DFT results

[PET-OMat-S (machine-learned potential)] SrB6 (Pm-3m): lowest zone-center optical phonon frequency (negative if imaginary) = 169.7 cm⁻¹
[GGA-PBEsol] Y4FeZn3 (P4/mmm): lowest zone-center optical phonon frequency (negative if imaginary) = 52.71 cm⁻¹
[PET-OMat-S (machine-learned potential)] Fe2Co2Pt4Ni5 (Cm): lowest zone-center optical phonon frequency (negative if imaginary) = 84.67 cm⁻¹
[r²SCAN] intermetallic AuAg2Bi4 (C2/m, monoclinic): lowest zone-center optical phonon frequency (negative if imaginary) = 31.10 cm⁻¹
[GGA-PBEsol] scandium aluminum nitride Sc2AlN3 (Cmc21, orthorhombic): lowest zone-center optical phonon frequency (negative if imaginary) = 214.6 cm⁻¹
[MACE-MPA-0 (machine-learned potential)] VAg6In (P4/mmm) (remark: not the ground state): lowest zone-center optical phonon frequency (negative if imaginary) = 65.00 cm⁻¹
[GGA-PBEsol] potassium lithium manganese chloride KLiMnCl6 (P312, trigonal): lowest zone-center optical phonon frequency (negative if imaginary) = 42.91 cm⁻¹
[r²SCAN] Cd6SSeTe4 (Cm, monoclinic): lowest zone-center optical phonon frequency (negative if imaginary) = 26.48 cm⁻¹
[HSE06] intermetallic Pd2NiSn (P4/mmm, tetragonal): lowest zone-center optical phonon frequency (negative if imaginary) = 108.1 cm⁻¹
[PET-OMAD-S+D3(BJ) (machine-learned potential)] Sb2S7 (P-1): lowest zone-center optical phonon frequency (negative if imaginary) = 36.74 cm⁻¹
[rVV10] C5H12N2S (P21/c), at 2 GPa (remark: doubtful: the cell isn't fully relaxed): lowest zone-center optical phonon frequency (negative if imaginary) = 48.11 cm⁻¹
[GGA-PBEsol] Hg2Cd2SeTe3 (P3m1): lowest zone-center optical phonon frequency (negative if imaginary) = 20.03 cm⁻¹